Q: What does r²SCAN give for β-Ga2O3 (C2/m) with Ti on 4.17% of the Ga sites (1.6×10²¹ cm⁻³) (periodic array of neutral dopants, site beside 6 O, at the undoped r2SCAN lattice, site symmetry m, no spin-orbit coupling) (remark: not checked against measurements; dopant states pin the Fermi level, so the carrier count is an estimate)?
A: The mean energy of the lowest minority-spin Ti d level in the conduction band (above the valence band edge) is 4.99 eV, the bottom of the lowest minority-spin Ti d level in the conduction band (above the valence band edge) is 4.88 eV, the top of the lowest minority-spin Ti d level in the conduction band (above the valence band edge) is 5.14 eV, the filling of the lowest minority-spin Ti d level in the conduction band is 0.0 % and the share on Ti of the lowest minority-spin Ti d level in the conduction band is 79 %.